Compound  Space group  Method  Remark  Hole mass (harmonic mean over directions) [m_e]
monoclinic Cs2H2S  C2/c  WC  doubtful  1.858
monoclinic Sr2ThAg2S5  C2/m  DFT-r2SCAN  -  0.847